Calculated properties

IrBa2O4(001) (space group I4/mmm), 13.1 Å thick layer by DFT (LDA) -> average nearest-neighbor distance ⟨dNN⟩ 2.189 Å, height difference between the highest and lowest nuclei in the film 10.58 Å, minimum interatomic distance 1.981 Å
Pb4SSe3 (space group P4/mmm), (110) surface, 9.1 Å film by DFT-PBEsol -> average nearest-neighbor distance ⟨dNN⟩ 2.927 Å, height difference between the highest and lowest nuclei in the film 5.968 Å, minimum interatomic distance 2.814 Å
ordered Hf0.5Zr0.5Se1.5Te0.5 (space group P21/m), nanosheet, number of layers: 1 by PBE+D3(BJ) -> average nearest-neighbor distance ⟨dNN⟩ 2.700 Å, vertical distance between the top and bottom atoms 3.657 Å, a-axis lattice constant 3.776 Å, lattice parameter b 13.12 Å
ordered HfSnTe0.5S1.5Se2, nanosheet by DFT-PBE -> average nearest-neighbor distance ⟨dNN⟩ 2.591 Å, vertical distance between the top and bottom atoms 3.371 Å, a-axis lattice constant 7.516 Å, lattice parameter b 13.64 Å, mean nearest-neighbour (NN) distance of sulfur for a coordination number of 3 2.678 Å, mean nearest-neighbour (NN) distance of tellurium for a coordination number of 3 2.913 Å
Pd2GeSi (space group P21), (100) surface, 4.9 Å film by DFT-PBEsol -> average nearest-neighbor distance ⟨dNN⟩ 2.458 Å, height difference between the highest and lowest nuclei in the film 3.350 Å, minimum interatomic distance 2.396 Å
NiSi2(111) (space group Fm-3m), 6.3 Å thick layer by DFT-PBE -> average nearest-neighbor distance ⟨dNN⟩ 2.331 Å, height difference between the highest and lowest nuclei in the film 4.444 Å, minimum interatomic distance 2.331 Å
PdFe(11-20) (space group R-3m), 5.4 Å thick layer by DFT-PBE -> average nearest-neighbor distance ⟨dNN⟩ 2.518 Å, height difference between the highest and lowest nuclei in the film 4.105 Å, minimum interatomic distance 2.434 Å
ordered Cd0.5Hg0.5Se(11-20) (space group P3m1), 4.4 Å thick layer by DFT-PBE -> average nearest-neighbor distance ⟨dNN⟩ 2.596 Å, height difference between the highest and lowest nuclei in the film 2.621 Å, minimum interatomic distance 2.593 Å
TiZrN(100) (space group Cmmm), 6.9 Å thick layer by DFT-PBEsol -> average nearest-neighbor distance ⟨dNN⟩ 2.102 Å, height difference between the highest and lowest nuclei in the film 5.973 Å, minimum interatomic distance 1.989 Å
η-Sn4Au(001) (space group Ccce), 13.0 Å thick layer by DFT (r2SCAN) -> average nearest-neighbor distance ⟨dNN⟩ 2.785 Å, height difference between the highest and lowest nuclei in the film 11.64 Å, minimum interatomic distance 2.715 Å
MgCuFeMo(110) (space group P4mm), 7.5 Å thick layer by DFT-PBEsol -> average nearest-neighbor distance ⟨dNN⟩ 2.508 Å, height difference between the highest and lowest nuclei in the film 6.457 Å, minimum interatomic distance 2.393 Å
Ru2NiAl3 (space group Cmmm), (100) surface, 4.1 Å film by DFT-PBEsol -> average nearest-neighbor distance ⟨dNN⟩ 2.514 Å, height difference between the highest and lowest nuclei in the film 2.308 Å, minimum interatomic distance 2.478 Å